DFT results

crystal & space group & functional & absorptive part of the interband relative permittivity at 3 eV & absorptive part of the interband relative permittivity at 5 eV \\
\hline
MgIrSn & P4/nmm, #129 & r²SCAN & 8.5 & 11 \\